Compound, Symmetry, Case, Functional, E_vac − E_VBM [eV]
ScAlN2, -, "(001) film, about 8 Å thick ({100} on the underlying cubic axes), with In for the outermost Sc", optB86b-vdW, 3.36
RbCaF3, P4/mbm, "(100) surface, 12.5 Å film", HSE06, 8.71